DFT results

With PBEsol+D3(BJ), we obtain for InAl5N3P3 (space group P3m1) a DOS near EF (about ±0.4 eV) of 0.097 states/eV per atom.
With r²SCAN+SOC, we obtain for a substitutional titanium impurity at the hafnium site (Ti_Hf) in HfTaN2 (space group P-3m1) (substitution level 1/9) a DOS near EF (about ±0.4 eV) of 0.428 states/eV per atom.
Calculations on a neutral arsenic antisite on the germanium site (As_Ge) (site 1 of 2) in La8Ge5As (space group I-4) (28-atom supercell) with DFT-PBEsol yield a DOS near EF (about ±0.4 eV) of 0.684 states/eV per atom.
Calculations on Ca2RhPdSn4 (space group Amm2) with DFT-HSE06 yield a DOS near EF (about ±0.4 eV) of 0.315 states/eV per atom.
With GAM, we obtain for a substitutional iridium impurity at the cobalt site (Ir_Co) in TiCo (space group Pm-3m) (substitution level 1/16) a DOS near EF (about ±0.4 eV) of 0.959 states/eV per atom, a spin polarisation in the vicinity of the Fermi level of 36.47 %, a total spin moment ms of the cell of 14.25 Bohr magnetons and a largest on-site spin moment of 1.208 Bohr magnetons.
With TASK, we obtain for a neutral titanium vacancy defect (Vac_Ti) in TiZrCN (space group R3m) (28-atom supercell) a DOS near EF (about ±0.4 eV) of 0.181 states/eV per atom.
With N12, we obtain for CsNaLaRuO6 (space group F-43m) a DOS near EF (about ±0.4 eV) of 0.534 states/eV per atom and a mixing enthalpy with respect to Fm-3m Cs2LaRuO6 and Fm-3m Na2LaRuO6 of 6.024 meV/atom.
Calculations on a neutral palladium antisite on the platinum site (Pd_Pt) in PtPd3Ga4 (space group R3) (32-atom supercell) with DFT-HSE06 yield a DOS near EF (about ±0.4 eV) of 0.218 states/eV per atom.
With r²SCAN+rVV10, we obtain for Re substituting for Nb in Nb3Ir (space group Pm-3n) (1 in 24) a DOS near EF (about ±0.4 eV) of 0.717 states/eV per atom.
Calculations on S substituting for N in Sc3SnCN (space group P-3m1) (1 in 6) with DFT (LDA) yield a DOS near EF (about ±0.4 eV) of 0.370 states/eV per atom.
With TASK, we obtain for a substitutional titanium impurity at the vanadium site (Ti_V) in VS (space group P-6m2) (substitution level 1/18) a DOS near EF (about ±0.4 eV) of 0.669 states/eV per atom.
Calculations on Ta2NbWS8 (space group P3m1) with r²SCAN+rVV10 yield a DOS near EF (about ±0.4 eV) of 0.490 states/eV per atom.
Calculations on Ti substituting for V (9-fold site) in V3Al (space group P4/mmm) (1 in 24) with MS-B86bl yield a DOS near EF (about ±0.4 eV) of 0.840 states/eV per atom.
With r²SCAN+SOC, we obtain for a neutral bismuth vacancy defect (Vac_Bi) (site 2 of 2) in ordered Sc2P0.5As0.5Bi (space group P2/m) (32-atom supercell) a DOS near EF (about ±0.4 eV) of 0.381 states/eV per atom.
Calculations on a neutral gallium antisite on the magnesium site (Ga_Mg) in Mg2Ga5 (space group I4/mmm) (28-atom supercell) with DFT-HSE06 (remark: doubtful) yield a DOS near EF (about ±0.4 eV) of 0.222 states/eV per atom.
Calculations on Au7CdInGa2 (space group C2) with DFT-r2SCAN (remark: doubtful: it relaxed to a cell whose proportions differ from the given one's by over 8%) yield a DOS near EF (about ±0.4 eV) of 0.308 states/eV per atom, a largest normal-mode wavenumber at the simulation cell's Brillouin-zone center of 182.1 1/cm and a mixing enthalpy with respect to C2/m Au7In2Ga2 and C2/m Au7Cd2Ga2 of 5.560 meV/atom.
Calculations on a substitutional silicon impurity at the aluminum site (Si_Al) (next to 4 Al, 2 Nb and 6 Ti) in Ti5NbAl6 (space group Immm) (substitution level 1/18) with DFT-r2SCAN yield a DOS near EF (about ±0.4 eV) of 0.678 states/eV per atom.
With r²SCAN+rVV10, we obtain for Zr10NiSnSb4 (space group C2) a DOS near EF (about ±0.4 eV) of 0.790 states/eV per atom.
Calculations on La2Cu2O5 (space group Pbam) with r²SCAN+SOC yield a DOS near EF (about ±0.4 eV) of 0.237 states/eV per atom.
With r²SCAN+SOC, we obtain for a neutral strontium antisite on the tin site (Sr_Sn) (8-fold site) in Sr5Au2Sn5 (space group C2/m) (36-atom supercell) (remark: doubtful: a label or description may not fit the structure that was computed) a DOS near EF (about ±0.4 eV) of 0.447 states/eV per atom.
With DFT-r2SCAN, we obtain for a substitutional gold impurity at the iron site (Au_Fe) in Fe3CoSi4 (space group R3) (substitution level 1/12) a DOS near EF (about ±0.4 eV) of 0.402 states/eV per atom, a spin polarisation in the vicinity of the Fermi level of -25.21 %, a total spin moment ms of the cell of 9.325 Bohr magnetons and a largest on-site spin moment of 1.468 Bohr magnetons.
Calculations on a substitutional antimony impurity at the tin site (Sb_Sn) in Fe3SnC (space group Pm-3m) (substitution level 1/8) with DFT (LDA) yield a DOS near EF (about ±0.4 eV) of 1.109 states/eV per atom.
Calculations on tetragonal spinel NiRh2O4 with SOGGA yield a DOS near EF (about ±0.4 eV) of 0.614 states/eV per atom, a spin polarisation in the vicinity of the Fermi level of -64.01 % and a largest on-site spin moment of 1.280 Bohr magnetons.
Calculations on YTe2 (space group P4/nmm) with SOGGA (remark: doubtful) yield a DOS near EF (about ±0.4 eV) of 0.167 states/eV per atom.